Task: estimate the transition-state theory on optB88-vdW//r²SCAN+rVV10 result for the reaction HfCpCl3 → Hf(C5H5)Cl2* + Cl* (HfCpCl3 = trichloro(cyclopentadienyl)hafnium) at a full inhibitor layer of (dimethylamino)trimethylsilane (bound by SiMe3(NMe2) → SiC5H14N* + ½ H2; 1.9 per nm²), less one molecule per cell, on bare Ru(0001) (1.57 nm² cell, gas at 10 Pa) (remark: not checked against measurements; an unconfirmed saddle; with estimated vibrations).
Answer: k_B T² d ln k/dT for the reaction from the adsorbed state at 250 °C 0.24 eV, log10 of the forward rate constant from the adsorbed state (s⁻¹) at 250 °C 10.8, log10 k_r (reverse reaction, k_r in s⁻¹) at 250 °C 10.2 and log10 of the site-normalised forward rate (s⁻¹) at 250 °C, reverse step neglected 4.1

Q: What does r²SCAN give for interstitial Al in Zn2SnO4 in P4122 (remark: the guest may have taken a host atom's site)?
A: The QTAIM charge of the Al atom with the defect in the +3 charge state is 2.59 e.

Q: What does r²SCAN-D4//ωB97X-D3(BJ) give for the gas-phase dissociative electron attachment e⁻ + RuMe(CO) → RuMe⁻ + CO (remark: not checked against measurements)?
A: The minimum energy thermochemically required for the reaction at 0 K is 1.68 eV.

Q: What does one-shot HSE06 on r²SCAN+rVV10 orbitals and geometries give for a vacuum-separated ZrO2 (111) slab containing 3 cation layers and constructed from the monoclinic structure (space group P21/c) (no adsorbates) (remark: not checked against measurements)?
A: The specific surface energy (mean of both faces) is 1.23 J/m² and the relative energy with the bulk monoclinic (P21/c) phase set to zero is 631.1 meV per cation.

Q: What does GGA-PBEsol give for GaN (wurtzite), Sc content 58.3% of cation sites (cell relaxed to zero stress, single Sc28Ga20N48 SQS, all units switched together via the layered hexagonal phase) (remark: not checked against measurements)?
A: The polarization reversal barrier is 20.7 meV per formula unit and the end-point energy difference of the switching path (final minus initial) at fixed dopant arrangement is 2.1 meV per formula unit.

Q: What does harmonic transition-state theory on rev-vdW-DF2 give for the reaction N2* → 2 N* on Ni-terminated δ-Ni2Si(100) (axes b < a < c) (remark: this method missed its lab check on barriers; a much lower path may exist)?
A: The 200 °C forward rate constant, log10(k/s⁻¹) is -15.0, the 300 °C forward rate constant, log10(k/s⁻¹) is -10.4, the 400 °C forward rate constant, log10(k/s⁻¹) is -7.2, the log10 k_b (s⁻¹ per site, unit coverages) at 300 °C is 0.1 and the log10 of the reaction probability per gas-surface collision at 300 °C is -17.9.

Task: estimate the r²SCAN-D4//ωB97X-D3(BJ) result for gaseous AlMe(PH3) (name: methyl(phosphine)aluminium) (remark: not checked against measurements; more diffuse functions might bind the anion more; the ion is at best metastable).
Answer: adiabatic electron affinity (EA_a) 0.43 eV and vertical detachment energy (VDE) of the anion 0.55 eV

Task: estimate the optB88-vdW//r²SCAN+rVV10 result for the reaction MoO2(acac)2 → MoO(acac)2* + O* (MoO2(acac)2 = bis(acetylacetonato)dioxomolybdenum) at a full inhibitor layer of bis(dimethylamino)dimethylsilane (bound by SiMe2(NMe2)2 → SiC6H17N2* + ½ H2; 2.0 per nm²) on clean molybdenum (110) surface (1.54 nm² periodic slab model) (remark: not checked against measurements; from a constrained structure, not a true saddle; the inhibitors move aside, over an unknown barrier; the top may be a constrained point on the way into the layer).
Answer: E_TS relative to the separated reactants -0.01 eV and ΔE_TS, inhibited minus uninhibited surface, each at its best site 5.65 eV

Task: estimate the PBE0-D3(BJ)//ωB97X-D3(BJ) result for the gas-phase dissociative electron attachment e⁻ + BH2(NMe2) → BH(NMe2)⁻ + H (remark: not checked against measurements).
Answer: minimum energy thermochemically required for the reaction at 0 K 4.56 eV

Task: estimate the r²SCAN+rVV10 result for adsorbed O atom (O_ad) on free-standing monolayer 1T-SnSe2.
Answer: favoured charge state q for E_F in the middle of the gap 0.00 e

Task: estimate the RPBE + defect scattering theory result for CoSi in P213 (remark: not checked against measurements; only the initial slope, as a whole at.% may add far less).
Answer: off-stoichiometry residual resistivity coefficient per at.% Si excess, for Si-rich material with V_Co vacancies at low defect concentration 254 μΩ-cm

Q: What does r²SCAN give for a Mg_Ga center in zinc-blende gallium arsenide (charge -1, atom: As with 3 Ga at 2.42 Å and 1 Mg at 2.54 Å, 2.5 Å from the defect)?
A: The ground-state Bader charge of As is -0.93 e and the defect-induced change in the Bader charge on arsenic is -0.26 e.

Q: What does PBE0-D3(BJ)//ωB97X-D3(BJ) give for gaseous FeBr (name: iron monobromide) (remark: a ground state's spin is unsure)?
A: The electronic spin-state splitting E_quartet − E_sextet is 0.17 eV.

Task: estimate the r²SCAN+rVV10 result for hydroxylated α-Al2O3(0001) (15.3 bridging OH per nm²) with adsorbed N2 (adsorbed as the whole molecule, 0.73 per square nanometre).
Answer: distortion energy of the surface on adsorption 0.00 eV, adsorbate strain energy (distortion/interaction analysis) 0.00 eV, interaction energy of adsorbate and substrate frozen in their adsorbed geometries -0.15 eV, nonlocal vdW term of the adsorption energy -0.09 eV, ZPE change on adsorption 0.01 eV and highest harmonic wavenumber of the adsorbate 2429 cm^-1

Task: estimate the harmonic transition-state theory on RPBE//rev-vdW-DF2 result for the reaction Al(CH3CH(CH2)CH3)(Me-amd)* → Al(CH3CH(CH2)CH3)* + Me-amd* on Al/Sc-terminated Al3Sc(111) (Me-amd: N,N'-dimethylacetamidinate) (remark: DFT didn't follow the whole path).
Answer: 200 °C forward rate constant, log10(k/s⁻¹) 5.1, 300 °C forward rate constant, log10(k/s⁻¹) 6.2, 400 °C forward rate constant, log10(k/s⁻¹) 7.0 and log10 k_b (s⁻¹ per site, unit coverages) at 300 °C 10.9

Q: What does r²SCAN ΔSCF give for the C_Ge–Al_Ge complex in germanium-I (at the measured lattice, charge -1, atom: C with 1 Al at 2.06 Å and 3 Ge at 2.08 Å, part of the defect) (remark: such values missed their lab check; one k-point can split like atoms by about 0.3 eV)?
A: The ΔE_B(C 1s) relative to C_Ge (q = 0) is -0.70 eV, the C 1s initial-state CLS vs. C_Ge (q = 0) is -0.83 eV and the final-state relaxation contribution to the C 1s BE shift (reference: C on the Ge sublattice at charge 0) is 0.13 eV.